DD-PBE0 on HSE06 geometries gives a pair made of substitutional Ge and an interstitial H atom (Ge_Si–H_i) in Si (charge 0, spin 1/2, about C3v symmetry, nucleus: Si with 4 Si at 2.36 Å, 4.46 Å from the atom with the most spin, mean of 3 alike) (remark: this charge is never the stable one; probably depends on the cell's size; the isotropic part lacks core polarization) a ²⁹Si isotropic hyperfine coupling constant of -9.69 MHz and an anisotropic part b of the silicon-29 hyperfine interaction (where A∥ = a + 2b) of -0.26 MHz.